Calculated properties

Crystal, Space group, System, Functional, Result
Pb5ZnS5Te, P1, "neutral Pb vacancy (next to 3 S), 24-atom cell, from the pure elements", PET-MAD-S 1.6 (machine-learned potential), energy of formation 2.3 eV
Ni3AuInBi, P3m1, -, r²SCAN+rVV10, density of electronic states g(E) within roughly 0.4 eV on either side of the Fermi level 0.530 states/eV per atom
MgPtSn(10-10) surface, P-62m, 10.7 Å film, MS-PBEl, vacuum work function 4.4 eV
PtPdAgB, R3m, -, PBEsol, θD from the mean sound velocity 229.2 K